orthorhombic MoNbS₈W₂ (Imm2, no. 44), neutral missing S atom (v_S) (site 2 of 4), cell size N_atoms = 24; r2SCAN+D3(BJ); mean outward relaxation of the nearest neighbours around the defect -0.060 Å; max. displacement of host atoms 0.080 Å
wolframite indium orthotantalate, In-site Al (Al_In), sublattice concentration 1/8; PBEsol; energy of substitution -2.93 eV